* Zr₄CoGa (space group P4/mcc): r²SCAN average volume per atom 19.5 A^3/atom
* ordered Mg₀.₅Hg₀.₅GeP₂ (space group I4̄): r2SCANh average volume per atom 22.0 A^3/atom